DFT results

monoclinic HfO2(001) sandwiched between TaN(001) electrodes, Hf atom (bonded to 5 O at 2.02 to 2.25 Å and 1 N at 2.20 Å; 2.4 Å into the monoclinic HfO2(001) from the electrode's outer plane) in a stack by r²SCAN ΔSCF (remark: atoms' shifts narrowly missed their lab check; one small model of the interface; the stack has a lower, rebuilt form; a final state screened by an electron from the metal, up to 1 eV under the poorly screened one; the oxide's binding energies are probably too high) -> shift in Hf 4f core-electron binding energy (CEBE) on going from HfF4 gas (vacuum-level zero) to the solid (Fermi-level zero) -8.43 eV
Sc-doped wurtzite AlN with Sc on 25% of cation sites, (0001) thin film under 0% biaxial strain, one quasirandom Al36Sc12N48 supercell, monodomain state by GGA-PBEsol (remark: not checked against measurements) -> e33 2.37 C/m², e31 -0.75 C/m², e15 -0.28 C/m², e31,f -2.10 C/m²
e + PHCl → H + PCl+ + 2e (dissociative ionization, gas phase) by ωB97M-V//ωB97X-D3(BJ) (remark: not checked against measurements) -> thermodynamic threshold energy at 0 K 12.11 eV
bare (-111) surface of monoclinic HfO2, reaction Hf(OiPr)3* + iPrOH(g) → Hf(OiPr)4* + H* (on O) at a top Hf atom (originally bonded to 6 O), 1.31 nm² supercell by RPBE//r²SCAN+rVV10 (remark: not checked against measurements; a state may be metastable; crowded by its periodic images; the last uptake includes an O atom's return to its site) -> ΔE_rxn for the ligand-uptake step -0.87 eV
hydroxylated α-cristobalite SiO2(101) (single silanols, 4.9 OH/nm²), band of the Si-O stretch of OH bonded to Si (mixed with the bend of OH bonded to Si; motion of the slab's own bonds; 5 modes per cell) at the reacting site before the step O-H* + Hf(OMe)4 → O-Hf(OMe)3* + MeOH, 1.6 nm² surface cell by rev-vdW-DF2 (remark: such values missed their lab check in r2SCAN+rVV10) -> intensity-weighted average harmonic wavenumber 892 1/cm
the reaction CH3NH* → CH2NH* + H* on Si-terminated tetragonal WSi2(112) by rev-vdW-DF2 -> d_TS(C-H), breaking bond 1.80 Å, magnitude of the imaginary frequency at the transition state in the rigid-slab approximation 638 1/cm, q_ads(TS), net Bader charge -0.79 e, ΔE_ZPE‡ for the forward reaction -0.14 eV
H_i defect in amorphous Ga-Zn oxide, cation ratio Ga:Zn = 1:2, 156-atom cell, configuration 6, Fermi energy at the conduction band edge, ½H2 reference by DD-PBE0 (remark: a learned potential made the glass; not checked against measurements; includes a lasting rearrangement of the glass) -> defect formation energy at the lowest-energy site (q = -1, OH beside two trapped electrons) -0.40 eV
ligand dissociation on Al/Ir-terminated IrAl(110) (*Ir(cyclo[CCHCHCHCH])(CO)2 → *Ir(CO)2 + *cyclo[CCHCHCHCH]) by optB88-vdW//rev-vdW-DF2 (remark: the same calculation in rev-vdW-DF2 missed its lab check) -> E_TS − E_IS, with the adsorbed reactant as initial state 0.93 eV
isolated He⁰–Ge⁰ atom pair, lowest state found, head-on (180° c.m. scattering), c.m. energies by scalar-relativistic Hartree-Fock (remark: not checked against measurements) -> turning-point distance for a collision energy of 1 eV 1.684 Å, turning-point distance for a collision energy of 3 eV 1.356 Å, turning-point distance for a collision energy of 10 eV 1.060 Å, turning-point distance for a collision energy of 30 eV 0.825 Å, turning-point distance for a collision energy of 100 eV 0.582 Å, turning-point distance for a collision energy of 300 eV 0.381 Å
isolated Mo⁰–Pt⁰ atom pair, lowest state found, head-on (180° c.m. scattering), c.m. energies by scalar-relativistic MP2 (remark: not checked against measurements) -> turning-point distance for a collision energy of 300 eV 0.958 Å, turning-point distance for a collision energy of 1000 eV 0.727 Å, turning-point distance for a collision energy of 3000 eV 0.533 Å
N2 on Ni-terminated δ-Ni2Si(100), indexed with b < a < c by rev-vdW-DF2 (remark: this method missed its lab check) -> adsorbate binding energy (negative = attractive) -0.91 eV, ΔE_f [NH3(g)/H2(g) reference] 0.78 eV
the reaction CH2C(CH)CH2* → CH2C(C)CH2* + H* on Ru(10-15) by r²SCAN+rVV10//rev-vdW-DF2 (remark: not checked against measurements) -> ΔE of reaction with adsorbates at infinite separation -0.81 eV
H-transfer step from adsorbed CH2CH2OH to the Co(0001) surface, CH2CH2OH* → CHCH2OH* + H* by optB88-vdW//rev-vdW-DF2 (remark: not checked against measurements) -> ΔE of reaction with adsorbates at infinite separation -0.12 eV
clean Mo(110), N atom (in C6H18HfN3; bonded to 2 C and Hf) of the adsorbed product of the step Hf(NMe2)4 → Hf(NMe2)3* + NMe2*, surface coverage 0.89 nm⁻² by r²SCAN+rVV10 (remark: the product may have lower forms) -> internuclear distance of the nitrogen-carbon bond 1.45 Å, internuclear distance of the nitrogen-hafnium bond 2.05 Å, perpendicular height above the outermost heavy atom of the adsorbate-free substrate 4.1 Å
gaseous HfF, name: hafnium monofluoride by ωB97M-V//ωB97X-D3(BJ) (remark: spin-contaminated) -> Hf 5d weight in the hole orbital created by vertical ionization 79 %, Hf 6s weight in the hole orbital created by vertical ionization 11 %, contribution from outside the free atoms' occupied shells to the orbital emptied by vertical ionisation 10 %, r_rms (ionized orbital, vertical ionization) 1.4 Å
clean, 2×1-reconstructed (001) face of silicon, band of the bend of SiH bonded to three Si (2 modes per cell) at the reacting site after the step AsH3(g) → AsH2* + H* (at the two atoms of one dimer (bare Si and bare Si)), 2.4 nm² surface cell by r²SCAN+rVV10 (remark: the product may have lower forms) -> intensity-weighted average harmonic wavenumber 622 1/cm, harmonic frequency ω of the deuterated analog (D for H) 459 1/cm